[r²SCAN-L] Mg2WPd9 in P4/mmm, neutral palladium antisite on the tungsten site, relative to the pure elements, supercell of 48 atoms (remark: doubtful: it includes the strain energy of another functional's geometry): defect formation energy = -0.10 eV